Crystal; Symmetry; Case; Theory; Remark; Result
beta-Ga2O3; C2/m; F_O–V_O pair, global-minimum configuration found for each charge state; HSE06 hybrid DFT; "the pair may not be bound; not checked against measurements"; "E_f(strained) − E_f(unstrained) for q = +3 at EF = E_VBM, hydrostatic ΔV/V0 = -1.5% 72 meV; E_f(strained) − E_f(unstrained) for q = +3 at EF = E_VBM, hydrostatic ΔV/V0 = +1.5% -90 meV; strain-induced shift in formation energy under -2% in-plane biaxial strain on (001), q = +3, EF = E_VBM -105 meV; strain-induced shift in formation energy under +2% in-plane biaxial strain on (001), q = +3, EF = E_VBM 238 meV; ΔE^f (q = +3, EF = Ev, σ ∥ [100], ε = -1%) -62 meV; ΔE^f (q = +3, EF = Ev, σ ∥ [100], ε = +1%) 51 meV"
4H-SiC; -; point defect Mn_Si, global-minimum configuration found for each charge state; HSE06 hybrid DFT; not checked against measurements; "change in defect formation energy at -1.5% volumetric strain under hydrostatic deformation, charge state 0 70 meV; change in defect formation energy at +1.5% volumetric strain under hydrostatic deformation, charge state 0 -71 meV; ΔE_form (-2% biaxial strain, (001) plane, q = 0) 7 meV; ΔE_form (+2% biaxial strain, (001) plane, q = 0) -60 meV; formation energy relative to the unstrained crystal at -1% strain under [100] uniaxial stress, defect charge 0 1 meV; formation energy relative to the unstrained crystal at +1% strain under [100] uniaxial stress, defect charge 0 -12 meV"
beta-Si3N4; P63/m; C on Si's site next to P on Si's site, in its lowest form at each charge; HSE06 hybrid DFT; not checked against measurements; "E_f(strained) − E_f(unstrained) for q = +1 at EF = E_VBM, hydrostatic ΔV/V0 = -1.5% -196 meV; E_f(strained) − E_f(unstrained) for q = +1 at EF = E_VBM, hydrostatic ΔV/V0 = +1.5% 182 meV; strain-induced shift in formation energy under -2% in-plane biaxial strain on (001), q = +1, EF = E_VBM -129 meV; strain-induced shift in formation energy under +2% in-plane biaxial strain on (001), q = +1, EF = E_VBM 15 meV; E_form(ε = -1%) − E_form(ε = 0), uniaxial σ ∥ [100], q = +1, EF = EV, lowest-energy orientation -107 meV; E_form(ε = +1%) − E_form(ε = 0), uniaxial σ ∥ [100], q = +1, EF = EV, lowest-energy orientation -67 meV"
HfZrO4; Pc; vacancy of Hf next to a vacancy of O, an ordered alloy, in its lowest form at each charge; HSE06 hybrid DFT; not checked against measurements; "E_f(strained) − E_f(unstrained) for q = -2 at EF = E_VBM, hydrostatic ΔV/V0 = -1.5% 114 meV; E_f(strained) − E_f(unstrained) for q = -2 at EF = E_VBM, hydrostatic ΔV/V0 = +1.5% -123 meV; strain-induced shift in formation energy under -2% in-plane biaxial strain on (001), q = -2, EF = E_VBM -114 meV; strain-induced shift in formation energy under +2% in-plane biaxial strain on (001), q = -2, EF = E_VBM -90 meV; ΔE^f (q = -2, EF = Ev, σ ∥ [100], ε = -1%) -36 meV; ΔE^f (q = -2, EF = Ev, σ ∥ [100], ε = +1%) 16 meV"
wurtzite AlN; P63mc; Y on Al's site next to a vacancy of Al, in its lowest form at each charge; HSE06 hybrid DFT; not checked against measurements; "E_f(strained) − E_f(unstrained) for q = -3 at EF = E_VBM, hydrostatic ΔV/V0 = -1.5% 333 meV; E_f(strained) − E_f(unstrained) for q = -3 at EF = E_VBM, hydrostatic ΔV/V0 = +1.5% -344 meV; strain-induced shift in formation energy under -2% in-plane biaxial strain on (001), q = -3, EF = E_VBM 1663 meV; strain-induced shift in formation energy under +2% in-plane biaxial strain on (001), q = -3, EF = E_VBM -1772 meV; E_form(ε = -1%) − E_form(ε = 0), uniaxial σ ∥ [100], q = -3, EF = EV, lowest-energy orientation 301 meV; E_form(ε = +1%) − E_form(ε = 0), uniaxial σ ∥ [100], q = -3, EF = EV, lowest-energy orientation -340 meV"
orthorhombic Si2N2O; Cmc21; O_N–O_N pair, global-minimum configuration found for each charge state; HSE06 hybrid DFT; not checked against measurements; "E_f(strained) − E_f(unstrained) for q = -2 at EF = E_VBM, hydrostatic ΔV/V0 = -1.5% 146 meV; E_f(strained) − E_f(unstrained) for q = -2 at EF = E_VBM, hydrostatic ΔV/V0 = +1.5% -135 meV; strain-induced shift in formation energy under -2% in-plane biaxial strain on (001), q = -2, EF = E_VBM 210 meV; strain-induced shift in formation energy under +2% in-plane biaxial strain on (001), q = -2, EF = E_VBM -212 meV; ΔE^f (q = -2, EF = Ev, σ ∥ [100], ε = -1%) -6 meV; ΔE^f (q = -2, EF = Ev, σ ∥ [100], ε = +1%) -10 meV"
m-HfO2; -; point defect Cu_Hf, global-minimum configuration found for each charge state; HSE06 hybrid DFT; "the supercell may bias an open shell's anisotropy; not checked against measurements"; "E_f(strained) − E_f(unstrained) for q = -2 at EF = E_VBM, hydrostatic ΔV/V0 = -1.5% 63 meV; E_f(strained) − E_f(unstrained) for q = -2 at EF = E_VBM, hydrostatic ΔV/V0 = +1.5% -54 meV; strain-induced shift in formation energy under -2% in-plane biaxial strain on (001), q = -2, EF = E_VBM 299 meV; strain-induced shift in formation energy under +2% in-plane biaxial strain on (001), q = -2, EF = E_VBM -216 meV; ΔE^f (q = -2, EF = Ev, σ ∥ [100], ε = -1%) 68 meV; ΔE^f (q = -2, EF = Ev, σ ∥ [100], ε = +1%) -75 meV"
zinc-blende GaP; F-43m; point defect P_Ga, global-minimum configuration found for each charge state; HSE06 hybrid DFT; not checked against measurements; "E_f(strained) − E_f(unstrained) for q = +1 at EF = E_VBM, hydrostatic ΔV/V0 = -1.5% -1 meV; E_f(strained) − E_f(unstrained) for q = +1 at EF = E_VBM, hydrostatic ΔV/V0 = +1.5% -2 meV; strain-induced change in formation energy of the defect in charge state +1 with the Fermi level at the valence band maximum, most favourable orientation, (001) biaxial strain of -2% 52 meV; strain-induced change in formation energy of the defect in charge state +1 with the Fermi level at the valence band maximum, most favourable orientation, (001) biaxial strain of +2% 111 meV; E_form(ε = -1%) − E_form(ε = 0), uniaxial σ ∥ [110], q = +1, EF = EV, lowest-energy orientation 28 meV; E_form(ε = +1%) − E_form(ε = 0), uniaxial σ ∥ [110], q = +1, EF = EV, lowest-energy orientation -4 meV"
rutile SnO2; P42/mnm; point defect Zn_Sn, global-minimum configuration found for each charge state; HSE06 hybrid DFT; not checked against measurements; "E_f(strained) − E_f(unstrained) for q = -2 at EF = E_VBM, hydrostatic ΔV/V0 = -1.5% 55 meV; E_f(strained) − E_f(unstrained) for q = -2 at EF = E_VBM, hydrostatic ΔV/V0 = +1.5% -62 meV; strain-induced shift in formation energy under -2% in-plane biaxial strain on (001), q = -2, EF = E_VBM 116 meV; strain-induced shift in formation energy under +2% in-plane biaxial strain on (001), q = -2, EF = E_VBM -145 meV; ΔE^f (q = -2, EF = Ev, σ ∥ [100], ε = -1%) 17 meV; ΔE^f (q = -2, EF = Ev, σ ∥ [100], ε = +1%) -10 meV"
hexagonal close-packed Ti; -; point defect P_Ti; GGA-PBEsol; this method missed its lab check; "formation energy change ΔE_form for a -1.5% hydrostatic change in cell volume -108 meV; formation energy change ΔE_form for a +1.5% hydrostatic change in cell volume 105 meV; strain-induced change in formation energy, (001) biaxial strain of -2% -182 meV; strain-induced change in formation energy, (001) biaxial strain of +2% 117 meV; ΔE^f (σ ∥ [100], ε = -1%) -27 meV; ΔE^f (σ ∥ [100], ε = +1%) 18 meV"
θ-CuAl2; -; point defect Ag_Cu; GGA-PBEsol; not checked against measurements; "formation energy change ΔE_form for a -1.5% hydrostatic change in cell volume 90 meV; formation energy change ΔE_form for a +1.5% hydrostatic change in cell volume -86 meV; strain-induced change in formation energy, (001) biaxial strain of -2% 130 meV; strain-induced change in formation energy, (001) biaxial strain of +2% -106 meV; ΔE^f (σ ∥ [100], ε = -1%) 20 meV; ΔE^f (σ ∥ [100], ε = +1%) -19 meV"
zinc-blende GaAs; F-43m; interstitial Ru, in its lowest form at each charge; HSE06 hybrid DFT; -; "E_f(strained) − E_f(unstrained) for q = +1 at EF = E_VBM, hydrostatic ΔV/V0 = -1.5% 46 meV; E_f(strained) − E_f(unstrained) for q = +1 at EF = E_VBM, hydrostatic ΔV/V0 = +1.5% -42 meV; strain-induced change in formation energy of the defect in charge state +1 with the Fermi level at the valence band maximum, most favourable orientation, (001) biaxial strain of -2% 1 meV; strain-induced change in formation energy of the defect in charge state +1 with the Fermi level at the valence band maximum, most favourable orientation, (001) biaxial strain of +2% -14 meV; E_form(ε = -1%) − E_form(ε = 0), uniaxial σ ∥ [110], q = +1, EF = EV, lowest-energy orientation 40 meV; E_form(ε = +1%) − E_form(ε = 0), uniaxial σ ∥ [110], q = +1, EF = EV, lowest-energy orientation -2 meV"